{"compound": "Ni (nickel)", "space_group": "Fm-3m", "system": "substrate-free layer, 0.69 nm thick, parallel to the (100) plane, 4-layer slab", "method": "DFT (PBEsol)", "relaxed d_1,2 (top layer = 1) [Å]": 1.673, "relaxed d_2,3 (top layer = 1) [Å]": 1.759, "relaxed d_3,4 (top layer = 1) [Å]": 1.673}